We ran G0W0@r²SCAN (with r²SCAN's spin-orbit coupling added) on trigonal Sc$_{2}$TeO$_{6}$ in P321, trigonal and found that its calculated E$_{g}$^dir (G0W0+SOC) is 5.87 eV and its calculated G₀W₀+SOC gap difference E$_{g}$(direct) − E$_{g}$(fundamental) is 0.13 eV.

When orthorhombic Ba$_{2}$TiS$_{4}$ (barium titanium sulfide) in Pnma, orthorhombic is calculated with G0W0@r²SCAN (with r²SCAN's spin-orbit coupling added), the calculated E$_{g}$^dir (G0W0+SOC) is 3.55 eV and the calculated G₀W₀+SOC gap difference E$_{g}$(direct) − E$_{g}$(fundamental) is 0.00 eV.

We ran G0W0@r²SCAN (with r²SCAN's spin-orbit coupling added) on triclinic Ag$_{2}$HgSnSe$_{2}$S$_{2}$ in P1, triclinic and found that its calculated E$_{g}$^dir (G0W0+SOC) is 0.98 eV and its calculated G₀W₀+SOC gap difference E$_{g}$(direct) − E$_{g}$(fundamental) is 0.00 eV.

We ran G0W0@r²SCAN on MgAl$_{2}$O$_{4}$ spinel and found that its calculated E$_{g}$^dir (G0W0+SOC) is 8.80 eV and its calculated G₀W₀+SOC gap difference E$_{g}$(direct) − E$_{g}$(fundamental) is 0.00 eV.